First-principles data

| Compound | Case | Functional | Remark | Polar displacement parallel to a averaged over zirconium sites [angstrom] | Average polar shift of Zr in the b direction [angstrom] | Mean polar off-centring of zirconium along the c axis [angstrom] |
|---|---|---|---|---|---|---|
| perovskite-type SrZrO3 with 2 Bi and 1 vacancy, both on the Sr sublattice, per 8 formula units | configuration: lowest-energy found, stress: none, space group: Pm, axes: pseudocubic (a ≤ b ≤ c) | LDA | not checked against measurements; includes local shifts around the defects | 0.000 | 0.023 | 0.050 |